Calculated properties

lithium copper antimonide Li₂CuSb in F4̄3m / PET-MAD-S 1.6+D3(BJ) (machine-learned potential) (remark: without LO-TO splitting) / highest-frequency Γ mode without LO–TO splitting 368 cm⁻¹
Sc₂GeSiO₇ in Cm / DFT (PBE) / electron band mass 2.37 m_0
SnSi3CGe3 in Cm, +2.4% uniaxial strain along [001] / DFT (PBE) / longest center-to-vertex distance in the C coordination polyhedron 1.932 Å / ⟨ε_⊥⟩ -0.460 %
Ni-Pt-Cu-Al compound Ni₂PtCuAl₂ in P4̄m2, at 10 GPa / DFT (PBEsol) / mean density of states in a window of roughly ±0.2 eV centred on E_F 0.587 states/eV per atom
hafnium zirconium titanium oxide HfZr₂TiO₈ in C222, -0.8% uniaxial strain along [001] / DFT (r2SCAN) / wavenumber of the lowest-lying optical phonon at the Brillouin zone centre (negative if imaginary) 93.64 cm⁻¹
Cd2ZnSeTe2 in P3m1, +1.5% biaxial strain in the (0001) plane / PET-OMAD-S (machine-learned potential) / wavenumber of the lowest-lying optical phonon at the Brillouin zone centre (negative if imaginary) 29.85 cm⁻¹
iron in Im3̄m, +1.6% biaxial strain in the (001) plane, other dimensions held / DFT (PBEsol) / mean density of states in a window of roughly ±0.2 eV centred on E_F 0.937 states/eV per atom / average Fermi velocity 4.220 10⁵ m/s / degree of spin polarisation around E_F 44.21 % / maximum local spin moment 2.109 μ_B [observed: unstrained Fe (bcc, Im-3m): ordered moment 2.22 μB (for Fe, polarised neutron diffraction)]
NbMoCSi in P3m1, on the lattice of WMoCSi / DFT (LDA) / mean density of states in a window of roughly ±0.2 eV centred on E_F 0.701 states/eV per atom / average Fermi velocity 2.757 10⁵ m/s
Ga6AlAs6Sb in Cm, +1.6% biaxial strain in the (001) plane / PET-OMat-S (machine-learned potential) / strain energy 4.370 meV per atom / mean biaxial stress (tension positive) 1.724 GPa
CrVSe4 in Imma, at 0.5 GPa / hybrid DFT (HSE06) / calculated E_gap 0.0 eV
indium monosulfide, two-dimensional structure, -1.6% uniaxial strain in its plane, at right angles to a shortest lattice vector / r2SCAN+D4 / VBM depth below vacuum 6.7 eV
SbVSe₄ in P6̄m2, +0.5% uniaxial strain along [11-20] / PBE+D3(BJ) / mean density of states in a window of roughly ±0.2 eV centred on E_F 0.432 states/eV per atom / degree of spin polarisation around E_F -22.57 % / maximum local spin moment 0.969 μ_B / strain energy 0.193 meV per atom / uniaxial stress (+ tensile, − compressive) 0.466 GPa